| Crystal | System | Functional | Remark | ⁶⁷Zn NMR quadrupolar coupling parameter C_Q [MHz] |
|---|---|---|---|---|
| amorphous indium gallium zinc oxide with an atomic ratio of In:Ga:Zn = 1:3:6 | Zn atom (bonded to 4 O at 1.94 to 2.03 Å), defect-free, quenched sample 3 | r2SCAN with semicore states | such values missed their lab check; a learned potential made the glass | 14.2 |